First-principles data

Crystal; System; Functional; Remark; Result
gas-phase reaction Sn(OEt)4 → Sn(OH)(OEt)3 + C2H4; -; ωB97M-V//PBE0-D3(BJ); not checked against measurements; "HTS − H_reactants at 298 K, single step 253.1 kJ mol⁻¹; activation Gibbs energy ΔG‡ at 298 K and 1 bar for a single step 249 kJ mol⁻¹; activation Gibbs energy ΔG‡ at 500 K and 1 bar for a single step 245 kJ mol⁻¹; activation Gibbs energy ΔG‡ at 700 K and 1 bar for a single step 242 kJ mol⁻¹"
gas-phase oxidative addition Ir(C2H4)(acac) + H2O → IrH(C2H4)(acac)(OH); acac: acetylacetonate; PW6B95-D3(BJ)//ωB97X-D3(BJ); the same calculation in ωB97M-V missed its lab check on activation energies; activation enthalpy at 298 K relative to the separated reactants on the singlet surface -42.2 kJ mol⁻¹
gas-phase reaction SiCl3OCH(CH2N(CH3)2)(CH3) → CH3CHCHN(CH3)CH3 + SiCl3OH; -; ωB97M(2)//PBE0-D3(BJ); the same calculation in ωB97M-V missed its lab check on main-group barriers; transition-state enthalpy relative to reactants at 298 K, one step 232.6 kJ mol⁻¹
metathesis reaction Al(CH3)2Cl + Si2H6 → AlH(CH3)2 + SiH3SiH2Cl in the gas phase; -; r2SCAN-D4//ωB97X-D3(BJ); "not checked against measurements; the saddle lies below the separated products"; activation enthalpy at 298 K relative to the separated reactants on the singlet surface 69.7 kJ mol⁻¹
addition VOCl3(g) + HCl(g) → V(OH)Cl4(g); -; PBE0-D3(BJ)//ωB97X-D3(BJ); not checked against measurements; activation enthalpy at 298 K relative to the separated reactants on the singlet surface 97.1 kJ mol⁻¹
gas-phase reaction Y(NEt2)3 + NH3 → Y(NH2)(NEt2)2 + HNEt2; -; ωB97M(2)//PBE0-D3(BJ); "not checked against measurements; the saddle lies below the separated products; the reactants first form a complex; the barrier from the reactants' complex may be much higher"; HTS − ΣH(separated reactants) at 298 K, one step -51.9 kJ mol⁻¹
gas-phase reaction Ta(OMe)5 + H2S → Ta(OMe)4(SH) + MeOH; -; PBE0-D3(BJ); "not checked against measurements; the saddle lies below the separated products; the barrier from the reactants' complex may be much higher"; "HTS − ΣH(separated reactants) at 298 K, one step -4.2 kJ mol⁻¹; entropy of the transition state relative to the separated reactants at 298 K and 1 bar, single step -162 J/(mol K)"
the gas-phase reaction SnH3(NiPr2) → SnH4 + iPrN=CMe2; -; r2SCAN-D4//PBE0-D3(BJ); not checked against measurements; HTS − H_reactants at 298 K, single step 216.4 kJ mol⁻¹
gas-phase reaction Hf(NMe2)3(NiPr2) → Hf(NHiPr)(NMe2)3 + propene; -; PBE0-D3(BJ); not checked against measurements; "HTS − H_reactants at 298 K, single step 273.1 kJ mol⁻¹; molar entropy of activation for one step at 298 K and 1 bar -9 J/(mol K)"
the gas-phase ligand exchange Pt(MeCp)(CH3)3 + SiH3N(CH3)2 → Pt(N(CH3)2)(MeCp)(CH3)2 + SiH3CH3; -; r2SCAN-D4//ωB97X-D3(BJ); not checked against measurements; activation enthalpy at 298 K relative to the separated reactants on the singlet surface 164.1 kJ mol⁻¹
gas-phase reaction ZnMe(iPr) → ZnHMe + propene; -; ωB97M-V//PBE0-D3(BJ); not checked against measurements; "HTS − H_reactants at 298 K, single step 192.1 kJ mol⁻¹; activation Gibbs energy ΔG‡ at 298 K and 1 bar for a single step 192 kJ mol⁻¹; activation Gibbs energy ΔG‡ at 500 K and 1 bar for a single step 191 kJ mol⁻¹; activation Gibbs energy ΔG‡ at 700 K and 1 bar for a single step 191 kJ mol⁻¹"
gas-phase reaction CoCp(CO) + C6H5OH → CoH(OC6H5)Cp(CO); "second reactant: a molecular model of a phenolic hydroxyl; surface modeled: an oxidised carbon mask, or a resist"; r2SCAN-D4//ωB97X-D3(BJ); not checked against measurements; activation enthalpy at 298 K relative to the separated reactants on the singlet surface 33.4 kJ mol⁻¹
gas-phase abstraction from WCl6 by CH3 to form WCl5 and CH3Cl; -; ωB97M-V//ωB97X-D3(BJ); "this method missed its lab check on activation energies; strong spin-orbit coupling is left out"; ΔH‡(298 K) relative to separated reactants on the doublet surface 0.7 kJ mol⁻¹
metathesis reaction TiCl4 + SiH(CH3)3 → TiHCl3 + SiCl(CH3)3 in the gas phase; -; ωB97M-V//ωB97X-D3(BJ); not checked against measurements; activation enthalpy at 298 K relative to the separated reactants on the singlet surface 97.6 kJ mol⁻¹
gas-phase reaction MoO2Cl2 + SiH4 → MoO2HCl + SiH3Cl; -; r2SCAN-D4//PBE0-D3(BJ); not checked against measurements; HTS − ΣH(separated reactants) at 298 K, one step 104.2 kJ mol⁻¹
gas-phase reaction Ge2H6 + HF → GeH3F + GeH4; -; ωB97M(2)//PBE0-D3(BJ); "not checked against measurements; the barrier from the reactants' complex may be much higher"; HTS − ΣH(separated reactants) at 298 K, one step 185.2 kJ mol⁻¹
the gas-phase reaction Al(EtCp)I2 → AlHI2 + cyclo[C(CHCH3)CHCHCHCH]; -; ωB97M-V//PBE0-D3(BJ); "this method missed its lab check on main-group barriers; the saddle lies below the separated products; a bond opens before this saddle, over an unknown barrier"; transition-state enthalpy relative to reactants at 298 K, one step 196.3 kJ mol⁻¹
gas-phase reaction BiI3 + H2O → BiI2(OH) + HI; -; PBE0-D3(BJ)//ωB97M-V; "not checked against measurements; the saddle lies below the separated products; the barrier from the reactants' complex may be much higher"; HTS − ΣH(separated reactants) at 298 K, one step 75.4 kJ mol⁻¹
gas-phase reaction Fe(Me-amd)3 + H2O → Fe(OH)(Me-amd)2 + HMe-amd; Me-amd: N,N'-dimethylacetamidinato; PBE0-D3(BJ); "not checked against measurements; the saddle lies below the separated products; a ground state's spin is unsure; the barrier from the reactants' complex may be much higher"; "HTS − ΣH(separated reactants) at 298 K, one step -2.5 kJ mol⁻¹; entropy of the transition state relative to the separated reactants at 298 K and 1 bar, single step -179 J/(mol K)"
the gas-phase reaction Zn(NiPr2)2 → ZnH(NiPr2) + iPrN=CMe2; -; ωB97M-V//PBE0-D3(BJ); not checked against measurements; "HTS − H_reactants at 298 K, single step 168.2 kJ mol⁻¹; activation Gibbs energy ΔG‡ at 298 K and 1 bar for a single step 170 kJ mol⁻¹; activation Gibbs energy ΔG‡ at 500 K and 1 bar for a single step 170 kJ mol⁻¹; activation Gibbs energy ΔG‡ at 700 K and 1 bar for a single step 170 kJ mol⁻¹"
NbCl5 + SiH4 → Nb(SiH3)Cl4 + HCl (silylation, gas phase); -; ωB97M-V//ωB97X-D3(BJ); not checked against measurements; activation enthalpy at 298 K relative to the separated reactants on the singlet surface 122.6 kJ mol⁻¹
gas-phase reaction B(iPr)Cl2 → BHCl2 + propene; -; PBE0-D3(BJ); the same calculation in ωB97M-V missed its lab check; "HTS − H_reactants at 298 K, single step 162.0 kJ mol⁻¹; molar entropy of activation for one step at 298 K and 1 bar -16 J/(mol K)"
gas-phase reaction AlMe2(iPr) → AlHMe2 + propene; -; CCSD(T)//PBE0-D3(BJ); the same calculation in ωB97M-V missed its lab check; HTS − H_reactants at 298 K, single step 127.4 kJ mol⁻¹
gas-phase abstraction pathway from Nb(CH3O)5 + H to Nb(CH3O)4(HCHO) + H2; -; ωB97M-V//ωB97X-D3(BJ); this method missed its lab check on activation energies; ΔH‡(298 K) relative to separated reactants on the doublet surface 20.0 kJ mol⁻¹